DFT results

r²SCAN + T-matrix and Boltzmann transport predicts that Li at an interstitial site (Li_{i}) in wurtzite BeO (No. 186) (+1 charge state, 1 × 10²⁰ defects per cm³, excluding scattering by free carriers, isotropic average) (remark: this method missed its lab check on dopants that give free carriers; the defect's scattering is probably a little low) has a reduction of the lattice thermal conductivity at 300 K of 34 % and an added thermal resistivity at 300 K of 1.5 m K/kW.